First-principles data

Formula  Space group  Functional  Remark  Highest zone-center phonon frequency [cm⁻¹]
Ti3InO6  R3  SevenNet-l3i5 (machine-learned potential)  without LO-TO splitting  542